Calculated properties

Formula  Space group  Case  Method  Remark  Result
amorphous Ga-Zn-O with Ga:Zn = 1:2  -  14 O atoms (those within 4 Å of the defect) at an O vacancy holding one H (charge +1; as H on metal; the missing O was bonded to 1 Ga and 2 Zn; nearest metals Ga at 1.7 Å, Zn at 1.9 Å, Zn at 3.3 Å, Zn at 3.3 Å and Ga at 3.3 Å)  r2SCAN  not checked against measurements; a learned potential made the glass; without the cell's charged background, about 0.2 eV higher per unit of positive charge  initial-state contribution to the mean oxygen 1s binding-energy shift from the same atoms in the absence of the defect 0.05 eV
Rh interstitial in a-TeO$_{2}$  -  q = +3 e, Fermi level in mid-gap, arithmetic mean over the global-minimum sites of the cells  DD-PBE0 on r2SCAN geometries  not checked against measurements; a learned potential made the glass  incorporation energy relative to an isolated Rh atom -3.31 eV
MgSiO$_{3}$ glass  -  one Ne atom, lowest-energy solute site in one amorphous cell, centred 2.62 Å from the nearest atom of the solute-free host, minimum solute–host separation r(Ne–O) = 2.71 Å  PBE0-D3(BJ) on r2SCAN+rVV10 geometries  not checked against measurements; a learned potential made the glass  solution energy E$_{sol}$ (gas-phase reference, negative = bound) 0.11 eV
cubic Mg$_{3}$CdTe$_{4}$  No. 215  cobalt interstitial ($\mathrm{Co_{i}}$), chemically ordered alloy  r2SCAN+rVV10  a lower state may be missing  unpaired electron count at charge +2 3; unpaired electron count at charge +1 2; unpaired electron count at charge -1 2; μ_Co in the PAW sphere at defect charge state q = +2 2.37 Bohr magnetons; μ_Co in the PAW sphere at defect charge state q = +1 1.87 Bohr magnetons; μ_Co in the PAW sphere at defect charge state q = -1 1.72 Bohr magnetons
amorphous InGaZnO$_{4}$ quenched at 3 K/ps  -  O atom (bonded to 1 In, 1 Ga and 1 Zn; 2.66 Å from the defect) at an O vacancy with one H 2.4 Å away (charge -1; as H on metal; the missing O was bonded to 2 Ga and 1 Zn; the metals nearest to the vacant site are Zn at 1.4 Å, Ga at 1.4 Å, Ga at 2.0 Å, Zn at 3.4 Å and Zn at 3.7 Å)  HSE06 on r2SCAN geometries  such values missed their lab check; a learned potential made the glass; it may ionize in a larger cell; metals trap two of the electrons, and in HSE06 such forms are almost never as stable as charge +1  ¹⁷O NMR quadrupolar coupling parameter C_Q 5.45 MHz
4H-SiC  -  scandium-carbon pair ($\mathrm{Sc_{Si}}$–$\mathrm{C_{i}}$), 4H polytype, charge 0, Cs symmetry, atom: the defect's C, with 1 C, 1 Si and 1 Sc as neighbours  r2SCAN  -  largest eigenvalue of the on-site force-constant matrix (all other atoms held fixed) 73.2 eV/Å²; on-site IFC (intermediate axis, other atoms fixed) 16.2 eV/Å²; lowest eigenvalue of the single-atom Hessian (all other atoms frozen) 7.33 eV/Å²
cubic MgZn$_{7}$Se$_{8}$  No. 216  tantalum interstitial ($\mathrm{Ta_{i}}$), chemically ordered alloy  HSE06  a lower state may be missing; this method missed its lab check on levels  ZPL of the conduction-band-to-defect transition (initial charge state +3) 2.05 eV; lattice relaxation energy for electron capture by the +3 charge state 0.24 eV; average phonon energy ⟨ħω⟩ for electron trapping at a defect of charge +3 26 meV; lower bound on the Huang–Rhys factor S for electron capture in charge state +3 9.2; classical ΔE$_{b}$ for nonradiative electron capture at charge +3 3.43 eV; luminescence peak if a centre of charge +3 captures an electron radiatively 1.81 eV
regular Si-Si bond near the interface of SiO$_{2}$ on relaxed Si$_{0.75}$Ge$_{0.25}$(001)  -  0.5 Å into the Si0.75Ge0.25 from interface 1, at a site bonded to 1 Ge + 1 O + 2 Si  r2SCAN  one site in one model; shallow levels aren't counted  stable charge state for E$_{F}$ from E$_{V}$ to E$_{C}$ in Si$_{0.75}$Ge$_{0.25}$ 0.00 e
shorted capacitor of tetragonal (P4mm) PbZr0.5Ti0.5O3 (001) between Ru(0001) electrodes  -  11 cation planes thick, ending in (Zr,Ti)O2, ordered alloy, hcp Ru strained to fit the film, abrupt single-domain model  RPBE on r2SCAN+rVV10 geometries  the same calculation in r2SCAN+rVV10 missed its lab check; includes any change in the interface's bonding  change in the interfacial barrier E$_{C}$ − E$_{F}$ on ferroelectric switching (P away from minus toward the electrode) 0.27 eV
S_Cu substitutional defect at the Σ5(210)[001] STGB in fcc Cu  -  GB coverage of one S atom per 0.14 nm², uniaxial strain along the GB normal at 0 K with no lateral strain, 30-site bicrystal supercell, shortest dimension 3.6 Å, 12 Å between GBs, zero strain at the solute-free bicrystal length, positive in tension  PBEsol  a rearranged structure's, as it has already given way in part  normal stress at 7.5% strain 6.7 GPa; normal stress at 12% strain 7.3 GPa; normal stress at 15% strain 10.3 GPa; normal stress at 18% strain 12.4 GPa
tetragonal Ti$_{2}$N  No. 136  P bound to the N vacancy, phosphorus with 6 Ti in its first coordination shell  r2SCAN  rough, from a coarse k-mesh  relaxation volume ΔV$_{rel}$ 14.8 Å3
Zn-doped Σ13 (510)[001] symmetric tilt grain boundary of bcc Mo  -  dopant on Mo site, 1.32 dopant atoms/nm²  r2SCAN  -  min. Zn-Mo interatomic distance, d$_{min}$ 2.55 Å; Bader partial charge on the Zn solute -0.34 e; change in grain boundary normal expansion with respect to the clean boundary -0.04 Å
aqueous cleavage of the Si-O bond of Si(OPO(OH)2)(OSiH3)2-OSiH3 (a cluster model of SiO2) by H3PO4  -  explicit solvation by 3 further H2O, 1 mol dm⁻³ etchant, by an associative mechanism  ωB97M-V/SMD//B3LYP-D4  this method missed its lab check  gas-phase electronic energy component of the Gibbs free energy of activation at 25 °C 48.7 kJ mol⁻¹; continuum solvation component of the Gibbs free energy barrier at 25 °C -13.3 kJ mol⁻¹; zero-point correction to the Gibbs free energy barrier at 25 °C 3.7 kJ mol⁻¹; thermal enthalpy contribution to the Gibbs free energy of activation at 25 °C -4.2 kJ mol⁻¹; ΔG‡ − ΔH‡ at 25 °C (entropic term, −TΔS‡) 10.0 kJ mol⁻¹
wurtzite ZnO  -  nitrogen interstitial ($\mathrm{N_{i}}$), charge 0, spin 1/2, about Cs symmetry, nucleus: N with 1 O at 1.36 Å and 2 Zn at 1.93 to 1.94 Å, part of the defect and with the most spin  PBEsol on HSE06 geometries  -  isotropic part of the nitrogen-14 hyperfine tensor 20.5 MHz; dipolar hyperfine coupling T of ¹⁴N (A∥ = A$_{iso}$ + 2T) 33.8 MHz; ¹⁴N quadrupole coupling constant e²qQ/h -5.11 MHz; N↑ − N↓ in the atom's Voronoi cell 0.673 electrons
isolated Pt atom adsorbed on the basal plane of single-layer 1T-HfS$_{2}$  -  -  rev-vdW-DF2  the same calculation in r2SCAN+rVV10 missed its lab check on barriers  hopping barrier along the easiest diffusion direction 0.550 eV
reaction Al(iPr-amd)(CH3)2* → Al(iPr-amd)(CH3)* + CH3* on Al-terminated Ni2Al3(10-11)  -  iPr-amd: N,N'-diisopropylacetamidinate  harmonic transition-state theory on RPBE//rev-vdW-DF2  the barrier may be too low, as DFT didn't follow the whole path; the barrier may be far too high, as the path may not begin at the reactant's lowest pose  log10 of the reverse rate constant in s⁻¹ at 300 °C, per site at unit coverages 1.7; base-10 logarithm of the reactive sticking coefficient at 300 °C -15.6
amorphous phase of Ru$_{45}$Si$_{30}$N$_{25}$  -  prepared by the melt-quenching technique  LDA on PBEsol geometries  its elements have begun to separate, so it may depend on the cell's size; not fully relaxed; a learned potential made the glass  DOS at the Fermi level 0.50 states/(eV atom)
cubic W  No. 229  free-standing (110) nanofilm (thickness 1.12 nm), slab of 5 atomic layers, ordered N adlayer (7 atoms/nm²) on the top surface, 300 K, transport along [1$\bar{1}$$\bar{1}$], projected onto atomic spheres  r2SCAN  -  relative contribution of adsorbed nitrogen to the ballistic conductance 2.4 %; fraction of the ballistic conductance carried by layer 1 from the top 21.7 %; fraction of the ballistic conductance carried by layer 2 from the top 13.4 %; fraction of the ballistic conductance carried by layer 3 from the top 14.4 %; fraction of the ballistic conductance carried by layer 4 from the top 14.5 %; fraction of the ballistic conductance carried by layer 5 from the top 33.5 %
bromine-doped c-ZnS (F-43m) (Br on 6.25% of S sites, 1.6×10²¹ Br atoms per cm³)  -  periodic charge-neutral doping, pristine r2SCAN lattice constants, SOC not included  HSE06 on r2SCAN geometries  not checked against measurements; the sampled k-points may miss some valleys  E$_{F}$ − E$_{C}$ (undoped host with the same number of electrons in jellium) 1.279 eV
β-Si$_{3}$N$_{4}$  -  titanium-hydrogen pair ($\mathrm{Ti_{Si}}$–$\mathrm{H_{i}}$), N↑ − N↓ equivalent to 0 μB at q = +1 and 1 μB at q = 0, higher-lying local minimum at q = 0  DD-r2SCAN  -  configuration coordinate displacement ΔQ for the +1/0 transition 1.09 amu^½ Å; maximum ionic displacement between the +1 and 0 charge states 0.11 Å
dissociation of adsorbed CHCHCCHCCH into adsorbed CHCCHCCHC and H on Rh(100)  -  -  optB88-vdW//rev-vdW-DF2  the same calculation in rev-vdW-DF2 missed its lab check  energy barrier for the surface reaction from the adsorbed initial state 0.76 eV
short-circuited RuO$_{2}$(100)/Hf$_{0.5}$Zr$_{0.5}$O$_{2}$(001)/RuO$_{2}$(100) capacitor with a polar Pca2_1 film and O-terminated electrodes  -  8 cation planes thick, ordered alloy, rutile RuO2 strained to fit the film, abrupt single-domain model, polarization counted from cubic fluorite, with 1/2 N added for each outermost cation at its top interface, polarized away from the top interface  TASK on r2SCAN+rVV10 geometries  the same calculation in HSE06 missed its lab check; sensitive to spin  electron barrier Φ$_{e}$ at the interface with negative bound polarization charge 3.94 eV; electron injection barrier at the electrode to which the polarization points 2.49 eV; Schottky barrier for holes Φ$_{Bp}$ (P away from the contact) 1.37 eV; hole injection barrier at the electrode to which the polarization points 2.83 eV
α-cristobalite SiO$_{2}$(101) with OSiMe3 and OH coverages of 2.4 and 2.4 nm⁻²  -  C atom (in a molecule with no bond to the surface; bonded to 2 H, C and Zn; one of 2 alike) of intact adsorbed ZnEt2, adsorption density 0.61 nm⁻²  r2SCAN ΔSCF on r2SCAN+rVV10 geometries  its lab check passed, but had no case like this; one of several forms of this termination  C 1s BE (vs. E$_{vac}$ of the adsorbate-free surface, one-point calibration to experiment) 288.21 eV
gaseous GaF(OH)2  -  name: fluorodihydroxogallium  G0W0@ωB97X-D3(BJ)//ωB97X-D3(BJ)  not checked against measurements  ionization energy of occupied level 2, counted from the highest, degenerate levels grouped 12.9 eV; ionization energy of occupied level 3, counted from the highest, degenerate levels grouped 13.1 eV; ionization energy of occupied level 4, counted from the highest, degenerate levels grouped 13.2 eV; ionization energy of occupied level 5, counted from the highest, degenerate levels grouped 14.8 eV; ionization energy of occupied level 6, counted from the highest, degenerate levels grouped 16.2 eV; ionization energy of occupied level 7, counted from the highest, degenerate levels grouped 16.6 eV